Computed values

compound; space group; system; functional; remark; result
non-crystalline La2Si2O7; -; reaction La-O + HBr → La-Br + H-O of one molecule with one La-O bond, at one 2.64 Å bond picked for a low product, with the attacked La bonded to 9 O, and the leaving O to 3 La at angles of 95° and 138° to the bond; PBE0-D3(BJ) on r2SCAN+rVV10 geometries; "the same calculation in r2SCAN+rVV10 missed its lab check on reaction energies; a learned potential made the glass; other bonds change too; the search is unsure in glasses with a metal; the molecule falls apart with no barrier; the attacked bond doesn't fully break"; Δ_rE relative to the infinitely separated molecule and glass, negative if exoergic -2.04 eV
Ni3Si; Pm-3m; S at a vacancy trap on the Si sublattice, S next to 12 Ni, including the vacancy's formation, S taken from S2 gas, removed Si referred to the pure element; PBEsol on rescaled r2SCAN geometries; not checked against measurements; "energy of solution ΔE_sol (ZPE not included) 1.57 eV; solution energy E_sol with r²SCAN ZPE 1.57 eV"